DFT results

With r2SCAN+rVV10, we obtain for one H2O molecule in amorphous-phase Y₂Si₂O₇ (static geometry at the minimum-energy site of one simulation cell, centre 2.49 Å from the closest atom of the guest-free glass, closest contact H···O = 1.58 Å) (remark: a learned potential made the glass; for the intact gas, which may also react with the glass) a net charge of the molecule from Bader analysis of 0.00 e, a bond length (maximum over the molecule's bonds) of 1.005 Å, a maximum displacement magnitude among the glass matrix atoms of 0.14 Å and a deformation energy of the glass of 0.32 eV.